First-principles data

When BaSn₂VF₈ (P-1) is calculated with r2SCAN+U, the volume is 16.4 Å³ per atom.
When cubic barium zirconate (Pm-3m) is calculated with r2SCAN, the mean Bader basin volume (Ba) is 22.6 Å³, the mean Bader basin volume (Zr) is 9.9 Å³ and the mean Bader basin volume (O) is 14.0 Å³.
We ran r2SCAN on CaZnAsF (P4/nmm) and found that its hole mass (in the ab plane) is 0.31 m_e.
When Nb4NiGa (P4/mcc) is calculated with r2SCAN, the absorption of a small sphere in water (400 to 700 nm) is 12 μm²/μm³ and the absorption of a small sphere in water (700 to 1350 nm) is 3.5 μm²/μm³.
When AuGaSe₂ (P4₂/m) is calculated with r2SCAN+rVV10, the gap slope with pressure is -248 meV/GPa, the calculated gap slope with log volume is 3.65 eV, the calculated least direct gap slope with log volume is 1.76 eV and the hydrostatic bulk modulus is 14.7 GPa.
We ran r2SCAN+U on InCrVF₆ (P312) and found that its Curie temperature is 16 K, its mean field temperature is 34 K, its Curie Weiss temperature is 34 K, its magnon bandwidth is 12 meV, its spin wave stiffness is 6.2 meV Å² and its exchange stiffness is 0.10 pJ/m.
We ran r2SCAN+rVV10 on SrCaAs₂ (P-62m) and found that its interband ε2 (0.5 eV) is 0.00, its interband ε2 (0.75 eV) is 0.00, its interband ε2 (1 eV) is 0.00, its interband ε2 (1.25 eV) is 0.57, its interband ε2 (1.5 eV) is 0.36 and its interband ε2 (2 eV) is 16.
When Tl₄LaY₃Te₈ (R-3m) is calculated with r2SCAN+rVV10, the formation energy is -1.26 eV per atom.
When CoAl₂O₄ (cobalt aluminate) (P3m1) is calculated with r2SCAN+U shifted to the HSE06 gap, the onset of direct absorption at 1 per μm is 4.79 eV, the calculated onset above band gap is 0.41 eV, the onset of direct absorption at 10 per μm is 6.88 eV, the direct absorption at 589 nm is 0.00 per μm and the efficiency of an ideal solar cell 0.5 μm thick by direct absorption is 0.0 %.
When Rb₂ThSnTe₄ (P2/m) is calculated with HSE06, the calculated band gap is 1.37 eV.
We ran r2SCAN+rVV10 on C₆H₈Cl₃NO (P2₁/c) and found that its energy above hull is 184 meV/atom, its cohesive energy is 4.39 eV/atom and its density is 1.59 g/cm³.
When Sn₃Sb₄ (P-43m) is calculated with r2SCAN+rVV10, the gap slope with pressure is -91.0 meV/GPa, the calculated gap slope with log volume is 3.15 eV, the calculated least direct gap slope with log volume is 2.30 eV and the hydrostatic bulk modulus is 34.6 GPa.
We ran r2SCAN+U on TlCoCl₃ (thallium cobalt trichloride) (P6₃/mmc) and found that its nearest neighbours (Co–Cl) is 2.45 Å and its nearest neighbours (Tl–Cl) is 3.47 Å.
When CoNi₂Cu (P4/mmm) is calculated with r2SCAN, the width of hyperbolic range is 0.00 eV and the mean interband ε2 from 800 to 2500 nm is 42.
When K₃Cu₂CoF₉ (P4/mmm) is calculated with r2SCAN+U, the nearest neighbours (Cu–F) is 1.99 Å, the nearest neighbours (Co–F) is 2.02 Å and the nearest neighbours (K–F) is 2.83 Å.
We ran HSE06 on RbBa₂Cr₂F₁₁ (I4/mmm) and found that its sizes of the largest moments within atomic spheres (Cr) is 2.41 μB.